{"compound": "interstitial H atom near the interface of a HfSiO4 layer on Si(001)", "system": "0.2 Å into the amorphous HfSiO4 from interface 2, the lower (001) face of Si against HfSiO4, bonded to 1 O at charge +1, bonded to 1 Si at charge -1", "method": "HSE06 hybrid DFT", "remark": "one site in one model; this method missed its lab check", "isotropic 29Si hyperfine parameter at the most spin-polarized atom in charge state 0 [MHz]": -231.6}
{"compound": "interstitial C near the interface of SiO2 on Si(001) (model 2)", "system": "1.3 Å into the Si from interface 1, bonded to 3 Si at charge +1, bonded to 3 Si at charge -2", "method": "HSE06 hybrid DFT", "remark": "one site in one model; this method missed its lab check", "isotropic 29Si hyperfine parameter at the most spin-polarized atom in charge state -1 [MHz]": -227.2}